Calculated properties

Calculations on Ti_Nb in monoclinic NbTaK2O6 [Cm] (1 in 4) with r2SCAN (remark: doubtful: the moment doesn't fit the electron count, so bands are partly filled on this k-mesh) yield a net spin moment of the cell of 0.655 μB and a largest spin moment on one atom of 0.063 μB.

Calculations on v_Sb^0 in trigonal Cd2KCsSb2 [P-3m1] (24-atom cell, from the pure elements) with PBEsol yield a formation energy of 2.1 eV.

Calculations on the (10-10) hexagonal SnIrSc surface [P-62m] (19.5 Å film) with PET-MAD-S 1.6 (machine-learned potential) yield a surface energy of 1.7 J/m2.

Calculations on v_Nb^0 (site 2 of 3) in trigonal Nb10Ge7 [P-31m] (34-atom cell, Ge-rich) with r2SCAN+SOC yield a formation energy of 1.0 eV.

Calculations on a neutral Ca-on-Cd antisite in Cs2CaCd2Te4 [C2/m] (36-atom cell) with PBEsol (remark: doubtful: it relaxed to a cell whose proportions differ from the given one's by over 8%) yield a calculated widest gap near the Fermi level of 1.544 eV and a calculated gap between filled and empty levels of 1.544 eV.

Calculations on hexagonal Ga3Ti10As3 [P-62m] with LDA yield a density of states within about 0.4 eV of the Fermi level of 0.820 states/eV per atom.

Calculations on H_i^0 in orthorhombic SnSr2S3Se [Ama2] (28-atom cell) with PBEsol yield a net spin moment of the cell of 1 μB and a largest spin moment on one atom of 0.169 μB.

Calculations on Cd_Mg (next to 6 Mg, 4 Sr and 2 Zn) in orthorhombic ZnMg4Sr [Pmma] (1 in 16) with r2SCAN yield a density of states within about 0.4 eV of the Fermi level of 0.447 states/eV per atom.

With BLYP, we obtain for the (110) tetragonal Ir3V2Mg surface [P4/mmm] (9.9 Å film) a density of states within about 0.2 eV of the Fermi level of 0.892 states/eV per atom.

With r2SCAN, we obtain for the (100) tetragonal Mn2YGe2 surface [I4/mmm] (5.8 Å film) a density of states within about 0.2 eV of the Fermi level of 0.626 states/eV per atom, a spin polarisation near the Fermi level of 31.32 % and a largest spin moment on one atom of 4.057 μB.

With SevenNet-0 (machine-learned potential), we obtain for tetragonal Ga2Ni12WTa [I4/mmm] a volume of 12 Å³/atom.

With SevenNet-l3i5 (machine-learned potential), we obtain for monoclinic Cs2SiH2F4 [C2/m] a lowest optical phonon at the zone centre (negative if imaginary) of 44.51 cm⁻¹.

With vdW-DF-C09, we obtain for Si_C in monoclinic Sc2MgCSb [P2/m] (1 in 6) (remark: doubtful: it includes the strain energy of another functional's geometry) a substitution energy of 2.2 eV.

With HISS, we obtain for Mg3LuSc2N3O3 [C2/m] a calculated band gap of 2.6 eV.

With N12, we obtain for hexagonal Cu2Nb [P6/mmm] (remark: doubtful: it includes the strain energy of another functional's geometry) a formation energy of 0.0 eV/atom.

With AM05, we obtain for Sn_Pt in cubic Bi2Pt3Se2 [I213] (1 in 12) (remark: doubtful: it includes the strain energy of another functional's geometry) a substitution energy of 1.2 eV.

Calculations on the (001) cubic Al12Si surface [Im-3] (11.4 Å film) with r2SCAN+D3(BJ) yield a surface energy of 1.2 J/m2.

Calculations on the (100) tetragonal PtIrYSi2 surface [P4/nmm] (8.2 Å film) with r2SCAN+D3(BJ)-ATM yield a work function of 4.4 eV.

With PBEsol, we obtain for rhombohedral Ni2PdPt [R-3m] a net magnetic moment of 0.5 μB/atom.

With r2SCAN+SOC, we obtain for orthorhombic Sn2RhCa [Cmcm] a volume of 22 Å³/atom.

Calculations on the (010) monoclinic Pt2TaSe3Te3 surface [Cm] (3.8 Å film) with PBEsol yield a work function of 5.2 eV.

Calculations on a film with its surfaces parallel to the (10-10) planes of Pt3GeBi5 (about 11 Å thick (on the ordered crystal's own axes), with As for the outermost Bi) with HSE06 (remark: doubtful: this k-mesh is coarse for a metal) yield a work function of 4.7 eV.

Calculations on monoclinic In2SrP2 [C2/m] with PET-MAD-S 1.6 (machine-learned potential) yield a bulk modulus of 54 GPa.

Calculations on Cl_O (site 2 of 3) in orthorhombic Fe4Sr4O11 [Cmmm] (1 in 22) with PBEsol (remark: not the ground state) yield a substitution energy of 2.5 eV.

Calculations on CuAsO4 [I41md] with optB88-vdW yield a volume of 10 Å³/atom.

With MS0, we obtain for monoclinic Hg2MgSeTe2 [Cm] (remark: doubtful: the gap is so narrow that the bands may be inverted) a hole mass (harmonic mean over directions) of 0.075 m_e.

Calculations on monoclinic Bi2PbTe4 [C2/m] with HSE06 yield a calculated band gap of 1.1 eV. Experimentally, Bi2PbTe4 (phase not stated) has a band gap of 0.2 eV (approximate).

Calculations on orthorhombic In2Pt5Rh [Pbam] with HSE06 yield a density of states within about 0.4 eV of the Fermi level of 0.592 states/eV per atom.

Calculations on the (110) monoclinic In5As2Sb3 surface [C2/m] (7.8 Å film) with HSE12s (remark: doubtful: the cells may differ in a second way, such as a distortion that only some of them made, so their differences needn't come from the stated change) yield a density of states within about 0.2 eV of the Fermi level of 0.151 states/eV per atom.

Calculations on tetragonal Pd5V4 [I4/mmm] with MACE-MPA-0 (machine-learned potential) yield a volume of 15 Å³/atom.

With r2SCAN, we obtain for Co_Ir^0 (site 1 of 3) in monoclinic Co3Ir3Mo2 [Pm] (32-atom cell) a mean outward shift of the defect site's first shell of neighbours of -0.025 Å and a largest shift of a host atom of 0.036 Å.

With PET-OMAD-S (machine-learned potential), we obtain for v_N^0 (site 2 of 4) in trigonal NbTi5C2N4 [P3m1] (48-atom cell, from the pure elements) a formation energy of 1.9 eV.